PET-OMat-S (machine-learned potential) run on Mg₃Hg₃SeS₅ in Cm finished: K_0 = 50 GPa
MACE-MPA-0 (machine-learned potential) run on Al2SiO5 in Cmcm finished: K_0 = 222 GPa [measured: Al2SiO5 (sillimanite, Pnma): bulk modulus = 175.1 GPa (single crystal, Voigt average of single-crystal stiffnesses, Brillouin scattering)]
LDA run on GeI2 in R-3m finished: K_0 = 20 GPa
GFN1-xTB (tight binding) run on Ge₂Si₂C in R3m finished: K_0 = 90 GPa
PET-MAD-S 1.6 (machine-learned potential) run on CuAgBr₂ in P-4m2 finished: K_0 = 40 GPa
PET-OMat-S (machine-learned potential) run on PtNiAl2 in P21 finished: K_0 = 165 GPa
PET-OMat-S+D3(BJ) (machine-learned potential) run on Cd₂AsBr in R3m finished: K_0 = 28 GPa
Stillinger-Weber (force field) run on CdHgSTe in P3m1 finished: K_0 = 48 GPa
PET-OMat-S (machine-learned potential) run on CaIn2Si2 in P4mm finished: K_0 = 42 GPa
PET-OMat-S (machine-learned potential) run on Cd₃CoSe₂S₂ in Amm2 finished: K_0 = 51 GPa
LDA run on Al₄AsP₃ in P-43m finished: K_0 = 84 GPa
PBEsol run on ZnCd₃As₈ in C222 finished: K_0 = 47 GPa
MACE-MPA-0+D3(BJ) (machine-learned potential) run on Ba₄Se₃S₅ in P1 finished: K_0 = 37 GPa
PET-OMat-S (machine-learned potential) run on MnFe2Co in Cmmm finished: K_0 = 162 GPa
SevenNet-0 (machine-learned potential) run on Cs₂NiPd₂Se₄ in Fmmm finished: K_0 = 15 GPa
PBE run on InAl₅As₆ in P-3m1 finished: K_0 = 76 GPa